Calculated properties

* zinc-blende GaP in F-43m, Se on P's site, charge +1, atom: P with 4 Ga at 2.34 to 2.37 Å, 3.9 Å from the defect: PBEsol ΔSCF on r2SCAN geometries (remark: such values missed their lab check, which had only other elements; one k-point can split like atoms by about 0.3 eV) ΔEB(P 2p) relative to the perfect crystal 0.32 eV